First-principles data

ordered AlSe0.5S0.5, 2D form, isotropic in-plane strain of +1% by DFT-r2SCAN -> E_vac − E_VBM 6.15 eV
BiSbSe3, 2D form, isotropic in-plane strain of +2.4% by DFT-r2SCAN (remark: doubtful) -> E_vac − E_VBM 6.07 eV
ordered SnS0.5Se1.5, 2D form by DFT-HSE06 (remark: doubtful: the cells may differ in a second way, such as a distortion that only some of them made, so their differences needn't come from the stated change) -> E_vac − E_VBM 6.73 eV
BiSbTe3, sheet by PBE+D3 -> E_vac − E_VBM 5.10 eV
As6SSe4Te4, sheet, on the lattice of Sb6SSe4Te4 by DFT (LDA) (remark: doubtful: a control may not isolate what it is meant to, or may not be quite as described) -> E_vac − E_VBM 5.65 eV
WMoS2Se2, 2D form by DFT-HSE06 -> E_vac − E_VBM 5.88 eV
tin telluride, 2D form by DFT (LDA) -> E_vac − E_VBM 4.09 eV
GeBi2Te4, sheet, +2% biaxial strain in its plane by DFT-PBE -> E_vac − E_VBM 5.25 eV